(110)-oriented Mg1 O32 Si16 surface (P2/m), terminated by Si (out of Si2O3), with SiO3 (out of Si2O3) and O beneath
functional: DFT-r2SCAN
work function: 5.8 eV

Bi2S1.5Se1.5 (Pnma), random alloy
functional: r²SCAN+rVV10
volume: 27 Å³ per atom